PBEsol ΔSCF on r2SCAN+rVV10 geometries predicts that a Cl atom (in Cl2Mo; bonded to Mo, and to Co of the surface; one of 2 alike) of the adsorbed product of the step MoCl3* → MoCl2* + Cl* (earlier: MoCl5 dissociates at its bond to Cl, then the fragment gives Cl to the face) on clean Co(0001) (coverage 1.19 per nm²) (remark: its lab check passed, but had no case like this; the product may have lower forms) has a Cl 2p3/2 core-level binding energy (CLBE, Fermi-level reference, aligned to one measured peak) of 198.68 eV. PBEsol on HSE06 geometries predicts that interstitial O (charge -2; 1.1 Å into the amorphous HfO2 from the interface; nearest its centre are O at 0.0 Å, Si at 1.6 Å and Hf at 2.0 Å) in a stack of a-HfO2/a-SiO2 stack (remark: atoms' shifts narrowly missed their lab check; one small model of the interface) has an initial-state Si 2p XPS shift produced by the defect at a single atomic site 3.7 Å from its center of -0.67 eV, an initial-state Hf 4f XPS shift produced by the defect at a single atomic site 3.7 Å from its center of -0.60 eV, an initial-state O 1s BE shift due to the defect for the atom with the lower of 2 distinct values 3.8 Å from its center of -0.57 eV and an initial-state O 1s core-electron binding energy shift (ΔCEBE) induced by the defect on one atom lying 3.8 Å from its centre, the higher in value of 2 classes at that radius of -0.47 eV. transition-state theory with Eckart tunneling on ωB97M-V//ωB97X-D3(BJ) gives the gas-phase reaction MoCl5 + SiH3OH → Mo(OSiH3)Cl4 + HCl (second reactant: a molecular model of a lone silanol, in its smallest model; surface modeled: silica) (remark: not checked against measurements) a decadic logarithm of the fraction of reactive collisions in the infinite-pressure limit at 100 °C of -6.9, a decadic logarithm of the fraction of reactive collisions in the infinite-pressure limit at 200 °C of -6.7, a decadic logarithm of the fraction of reactive collisions in the infinite-pressure limit at 300 °C of -6.5 and a decadic logarithm of the fraction of reactive collisions in the infinite-pressure limit at 400 °C of -6.4. r2SCAN gives an O atom (bonded to 3 Ga; 3.59 Å from the defect) at interstitial H (charge +1; as a hydroxyl; nearest metals Ga at 2.5 Å, Ga at 2.6 Å, Ga at 2.8 Å, Ga at 2.9 Å and In at 3.1 Å) in non-crystalline In-Ga oxide of metal composition In:Ga = 1:2 (remark: such values missed their lab check; a learned potential made the glass; includes a lasting rearrangement of the glass) a C_Q (e²qQ/h) of ¹⁷O of 5.30 MHz and an EFG asymmetry parameter η of 0.61. LAK on r2SCAN geometries gives the F-43m phase of BAs with Te-for-As substitution at 3.12% of the As positions (doping level 1.1×10²¹ cm⁻³) (periodic array of neutral dopants, at the undoped r2SCAN lattice, no spin-orbit coupling) (remark: the same calculation in HSE06 missed its lab check) a computed band gap change of the undoped host at the same electron concentration in a jellium background of -0.009 eV, an optical mass m_opt with the donors replaced by host atoms and jellium at the same free-electron count of 0.377 mₑ and an unscreened plasma energy ħω_p of the undoped host at the same electron density in jellium of 2.04 eV. HSE06 predicts that germanium-site scandium (Sc(Ge)) in rutile GeO2 (space group P4_2/mnm) (charge 0, spin 1/2, about Cs symmetry, nucleus: Sc with 6 O at 1.96 to 2.16 Å, part of the defect, 2.16 Å from the atom with the most spin) has a spin-up minus spin-down electron count in the atom's Voronoi cell of -0.008 electrons, a PAW-sphere s spin population of the atom of -0.001 electrons, a spin-up minus spin-down p occupation in the atom's PAW sphere of -0.003 electrons and a d contribution to the site's PAW-sphere spin magnetisation of -0.008 electrons. DD-PBE0 on HSE06 geometries predicts that oxygen-site carbon paired with hafnium-site silicon (C(O)–Si(Hf)) in ordered Hf0.5Zr0.5O2 (space group Pc) (polar orthorhombic phase, Hf and Zr in alternate (001) planes, charge -1, spin 1/2, on the O site with 2 Hf and 2 Zr at a mean 2.19 Å, about C1 symmetry, nucleus: Si with 3 O at 1.67 to 1.74 Å and 1 C at 1.87 Å, part of the defect, 1.87 Å from the atom with the most spin) (remark: this charge is never the stable one) has a spin-up minus spin-down electron count in the atom's Voronoi cell of 0.001 electrons. HSE06 on r2SCAN geometries predicts that an O atom (bonded to 4 In; 3.29 Å from the defect) at an O vacancy (charge +2; the missing O was bonded to 1 In and 2 Ga; nearest metals Ga at 2.1 Å, Ga at 2.2 Å, In at 2.3 Å, Ga at 3.2 Å and In at 3.5 Å) in non-crystalline In-Ga oxide of metal composition In:Ga = 2:1 (remark: such values missed their lab check; a learned potential made the glass) has a C_Q (e²qQ/h) of ¹⁷O of 1.92 MHz. rev-vdW-DF2//r2SCAN+rVV10 gives the removal of one surface atom as NH3(g) on (10-10) surface of GaN, capped with one OH per top-layer Ga and one H per top-layer N, after uptake of 6.1 HCl per nm² (0.99 nm² cell) (remark: not checked against measurements; a rebuilt layer, which a real surface needn't reach; an upper bound) a lowest-energy removal cost among the sites examined, any ligands taken off the surface of 1.33 eV. a mean-field microkinetic model on optB88-vdW//rev-vdW-DF2 (worse than guessing on published processes) predicts that thermal atomic layer deposition of Ti5Si3 from Ti(C6H6)2 followed by SiH4 on the mixed Si/Ti-terminated Ti5Si3(0001) surface (doses: 10 Pa for 2 s then 100 Pa for 10 s, with 5 s purges) (remark: this model missed its lab check; growth from the precursor alone may be false; the model has no sink for the precursor's carbon, so any that stays limits growth; no growth of Ti5Si3; that may be false, as this functional puts deposition too far uphill; the amount may depend on the film's assumed reach; not yet steady) has a net number of Si atoms deposited per unit area per cycle at 200 °C of 0.12 atoms/nm² and a net number of Ti atoms deposited per unit area per cycle at 200 °C of 0.012 atoms/nm². LAK ΔSCF on r2SCAN geometries gives an In atom (neighbours O at 2.05, 2.06, 2.08, 2.21 and 2.35 Å; nearest metal In at 3.01 Å; 2.61 Å from the defect) at interstitial H (charge +1; as a hydroxyl; nearest metals In at 2.6 Å, In at 2.6 Å, In at 3.0 Å, In at 3.4 Å and In at 3.4 Å) in non-crystalline In-Ga oxide of metal composition In:Ga = 1:1 (remark: not checked against measurements; a learned potential made the glass; without the cell's charged background, about 0.2 eV higher per unit of positive charge) an In 3d XPS binding energy shift vs. the mean over In atoms in the defect-free film of -0.02 eV. r2SCAN predicts that an O atom (bonded to 2 In, 1 Ga and 1 Zn; 3.47 Å from the defect) at an O vacancy with two H 3.6 and 3.9 Å away (charge +2; as one H on metal and a hydroxyl; the missing O was bonded to 1 In and 3 Zn; the metals nearest to the vacant site are Zn at 1.7 Å, Zn at 2.2 Å, Zn at 2.2 Å, In at 2.5 Å and Zn at 3.0 Å) in amorphous 2:1:3 indium-gallium-zinc oxide (remark: not checked against measurements; a learned potential made the glass; without the cell's charged background, about 0.2 eV higher per unit of positive charge; with the core hole its sign may differ) has an initial-state oxygen 1s core-electron binding energy minus its mean value in the film without defects of -0.11 eV and an initial-state contribution to the O 1s binding energy shift, referenced to the same atom with no defect present of -0.27 eV. HSE06 predicts that silver at an interstitial site (Ag(i)) in tetragonal BaTiO3 (remark: the perfect host is probably unstable at 0 K; a lower state may be missing; this method missed its lab check on levels) has an emission FWHM at 300 K for hole capture in charge state +1 of 0.64 eV. r2SCAN molecular dynamics predicts that one impact of a neutral 35 eV Ar atom on freestanding 1L h-BN (incident along the normal, aimed at a point 0.1 Å from the middle of the widest gap between the top atoms, on a line that passes 1.35 Å from N at the top and 1.38 Å from B at the top, slab at 0 K, depths below the host's highest atom, negative above it) (remark: one trajectory, not a mean) has a projectile depth at 66.9 fs of -0.57 Å, a projectile depth at 92.5 fs of -1.17 Å and a projectile depth at 114.2 fs of -1.81 Å. r2SCAN+rVV10 predicts that a surface Rh atom (bonded to 9 Rh, and to Cl of the adsorbate; 0.1 Å above the adsorbate-free surface's top heavy atom) beside intact adsorbed PCl3 on clean Rh(111) (coverage 1.01 per nm²) (remark: at best metastable, as a reacted form is lower) has a shortest Rh-Rh bond distance of 2.66 Å, an upper end of the Rh–Rh bond-length range of 2.73 Å and an interatomic distance of the Rh-Cl bond (substrate to adsorbate) of 2.49 Å. RPBE on r2SCAN geometries gives zirconium-site potassium (K(Zr)) in ZrSi2 (space group Cmcm) (remark: not checked against measurements) a defect formation energy of dissolved K, chemical potentials fixed by bulk K and bulk Zr of 5.16 eV. r2SCAN+rVV10 predicts that the band of the symmetric N-H stretch of weakly hydrogen-bonded NH2 bonded to Si (7 modes per cell) at the reacting site before the step N-H* + HfI4 → N-HfI3* + HI on (0001) surface of β-Si3N4 bearing 6.0 NH2 and 6.0 NH per square nanometer (1.5 nm² cell) (remark: such values missed their lab check in r2SCAN+rVV10) has a harmonic frequency ω of the band's lowest-frequency mode of 3496 cm⁻¹ and a harmonic vibrational frequency of the band's highest mode of 3500 cm⁻¹. transition-state theory on ωB97M-V//r2SCAN+rVV10 gives the reaction O-H* + O-Cu(acac)* → (O)2Cu* + Hacac (later ligand exchange; following O-H* + Cu(acac)2 → O-Cu(acac)* + Hacac; the grafted Cu is bonded to one O and one OH of the surface) on amorphous SiO2 with a surface OH concentration of 4.1 per nm² (1.45 nm² cell) (remark: r2SCAN+rVV10 missed its lab check on barriers; may be largely strain; one patch of a glass that a learned potential made; the products lie above the transition state) a log10 of the rate constant in s⁻¹ at 100 °C of 1.4, a log10 of the rate constant in s⁻¹ at 200 °C of 3.6, a log10 of the rate constant in s⁻¹ at 300 °C of 5.1 and a log10 of the rate constant in s⁻¹ at 400 °C of 6.1. CCSD(T)//ωB97X-D3(BJ) gives the gas-phase ion-pair formation e⁻ + PhCF3 → Ph⁺ + CF3⁻ + e⁻ (parent molecule: trifluoromethylbenzene) (remark: not checked against measurements) an Eth (thermochemical, 0 K) of 11.23 eV. harmonic transition-state theory on optB88-vdW//rev-vdW-DF2 gives the reaction Al(N(CH3)2)(EtCp)* → Al(N(CH3)2)* + (EtCp)* on Al-terminated NiAl(100) (remark: the same calculation in rev-vdW-DF2 missed its lab check on barriers; the barrier may be far too high, as the top wasn't joined to the reactant; no saddle, as the path falls straight to the products) a log10 kb (s⁻¹ per site, unit coverages) at 300 °C of 1.9. RPBE//rev-vdW-DF2 gives the reaction SiHI3* → SiHI2* + I* on Ni-terminated δ-Ni2Si(100) (axes b < a < c) precovered with 15.3 Si per nm² (1.05 nm² cell) a reverse barrier height, Eb,rev, from products at infinite separation on the surface of 1.20 eV and a transition-state level on the energy profile, with the gas-phase reactant as zero of 0.65 eV. r2SCAN gives interstitial H at the coincidence interface of B20 CoSi(001) with Ti-terminated TiN(111) (one solute atom per 1.15 nm², matched at 6:15 surface cells, rotated by 0°, TiN strained by 1.5% and -2.4%) (remark: this method missed its lab check; an idealized interface, with no sites tried inside the TiN; r2SCAN probably overstates its magnetism; the host has moments that may be an artifact; the interface was relaxed in a higher electronic state; the conductor would break within itself first) a change in ideal work of separation per segregant atom, Rice-Wang thermodynamic model, segregant on the TiN fracture surface (negative if embrittling) of -1.03 eV and an areal change in work of separation caused by the solute (negative if embrittling), solute on the TiN fracture surface of -0.14 J m-2. r2SCAN gives hafnium-site silicon paired with hafnium-site silicon (Si(Hf)–Si(Hf)) in monoclinic HfO2 (charge -2) (remark: such values missed their lab check) a defect-induced change in the 1s binding energy of one oxygen atom 1.5 Å from the center of the defect (initial-state model, relative to the perfect crystal) of -0.66 eV, a defect-induced change in the 1s binding energy of one oxygen atom 1.9 Å from the center of the defect (initial-state model, relative to the perfect crystal) of 0.36 eV, a defect-induced change in the 1s binding energy of one oxygen atom 2.0 Å from the center of the defect (initial-state model, relative to the perfect crystal) of -0.04 eV, a defect-induced change in the 1s binding energy of one oxygen atom 2.3 Å from the center of the defect (initial-state model, relative to the perfect crystal) of -0.01 eV, a defect-induced change in the 1s binding energy of one oxygen atom 3.0 Å from the center of the defect (initial-state model, relative to the perfect crystal) of 0.20 eV and a defect-induced change in the 1s binding energy of one oxygen atom 3.1 Å from the center of the defect (initial-state model, relative to the perfect crystal) of -1.11 eV. HSE06-D3(BJ)//r2SCAN+rVV10 with a ωB97M-V cluster correction gives the etch step (*Ge)2Ge(OH)2 + HF(g) → (*Ge)GeF(OH)2 + *GeH (HF breaking the Ge-Ge back bond; once the site has reacted with 1 H2O) on H-terminated Ge(111) (one H per surface Ge atom) (1.25 nm² cell) (remark: not checked against measurements) an E_ads of the reactant (negative if bound) of -0.56 eV and a reaction energy ΔEr (product relative to isolated reactants) of -0.14 eV. r2SCAN-D4/SMD//B3LYP-D4 predicts that the aqueous GeF3-OGe(OH)3 + HF2⁻ reaction (Ge–O cleavage, GeO2 cluster model) (3 further explicit waters, etchant at 1 mol/L, associative path) (remark: this method missed its lab check) has a Gibbs free energy barrier at 25 °C (largest rise from the reactants or any preceding minimum, including off-path minima) of 51.1 kJ mol⁻¹ and a log10 k (Eyring, per bond, k in s⁻¹, 25 °C, 1 M etchant) of 3.8. HSE06 predicts that aluminum-site beryllium (Be(Al)) in ordered AlSb0.125As0.875 (space group F-43m) (an ordered alloy, on the 16e site with 3 As + 1 Sb neighbours at a mean 2.49 Å, with the pure elements as reservoirs) (remark: not checked against measurements) has a midgap formation energy of 0.85 eV, a most stable charge state with the Fermi level at midgap of -1 e, a formation energy at the VBM for charge state 0 of 1.44 eV and a formation energy at the VBM for charge state -1 of 1.69 eV. RPBE on r2SCAN geometries gives tantalum-site nickel (Ni(Ta)) in TaB2 (space group P6/mmm) (remark: not checked against measurements) a defect formation energy of dissolved Ni, chemical potentials fixed by bulk Ni and bulk Ta of 1.04 eV. optB88-vdW//rev-vdW-DF2 predicts that Ru(C6H6)(CHD)(ad) → Ru(C6H6)(ad) + CHD(ad) on ruthenium (10-15) (chd: 1,3-cyclohexadiene) (remark: the same calculation in rev-vdW-DF2 missed its lab check; an adsorbate's ring lies on the surface, and has nearly left its metal; the barrier may be too low, as DFT didn't follow the whole path; DFT didn't follow the whole path) has a transition-state energy relative to the adsorbed reactant of 0.22 eV. r2SCAN predicts that In migration by the vacancy mechanism in PtAl2 (space group Fm-3m) (on Al's site, paired with a vacancy of Al) has a q_Bader(In) at the transition state of 0.63 e, a local magnetic moment on In in the transition state of 0 μB, a defect relaxation volume in the saddle-point configuration of 3.4 Å3, a shortest In-Pt interatomic distance at the saddle point of 2.65 Å and a shortest In-Al interatomic distance at the saddle point of 2.98 Å. PBEsol gives the band of the symmetric C-H stretch of CH3 bonded to C (6 modes per cell) at the reacting site after the step Si-H* + Hf(NEt2)4 → Si-Hf(NEt2)3* + HNEt2 on Si(100)-(2×1), with one H on each dimer atom (1.2 nm² cell) (remark: not checked against measurements; the product may have lower forms) a surface-normal component of the infrared intensity per cell of 19 km/mol. r2SCAN ΔSCF on HSE06 geometries gives an O atom (bonded to 2 Si at 1.61 to 1.62 Å with an angle of 150°; 2.3 Å from the defect's centre; 6.5 Å into the amorphous SiO2 from the other interface) at an O vacancy (charge +1; spin moment 1 μB; 5.9 Å into the amorphous SiO2 from the interface) in a stack of a-Al2O3/a-SiO2 stack (remark: atoms' shifts narrowly missed their lab check; one small model of the interface; the mean of any spin-split line) a defect-induced shift in the O 1s binding energy of the same atom of 0.73 eV. PBEsol ΔSCF on r2SCAN geometries gives zirconium-site lanthanum paired with zirconium-site silicon (La(Zr)–Si(Zr)) in m-ZrO2 (charge -1, atom: O with 3 Zr at 2.04 to 2.16 Å, 3.2 Å from the defect) (remark: such values missed their lab check) an O 1s binding energy shift with respect to the corresponding site in the pristine bulk of -1.02 eV and an O 1s core-level shift with respect to the site-averaged pristine bulk value of -0.79 eV.